Computed values

Task: estimate the transition-state theory on r2SCAN+rVV10 result for the reaction BuPO3H2 → O2P(OH)Bu* + H* (by O-H scission, opening one of the surface's Si-O bonds; BuPO3H2 = butylphosphonic acid) on methylated amorphous SiO2 with 2.8 Si-CH3/nm² and 1.4 OH/nm² (model of SiOCH) (cell footprint 1.45 nm², gas pressure set to 10 Pa) (remark: this method missed its lab check on sticking probabilities; a lower path may exist; one patch of a glass that a learned potential made; the product can fall back, so it assumes a further step that takes 1 s; the slab may have a lower form; with estimated vibrations).
Answer: log10 of the net rate per site in s⁻¹, ignoring competing reactions (150 °C) -10.1, log10 of the net rate per site in s⁻¹, ignoring competing reactions (250 °C) -11.3, log10 of the net rate per site in s⁻¹, ignoring competing reactions (350 °C) -12.2 and log10 of the net rate per site in s⁻¹, ignoring competing reactions (450 °C) -12.8